Calculated properties

C7 Ge3 Si4 (#160) | r2SCAN | hole effective mass mh* harmonically averaged over directions: 0.554 m₀
Cs1 Rb1 Se4 Y2 (#187) | LDA (VWN) | hole effective mass mh* harmonically averaged over directions: 0.542 m₀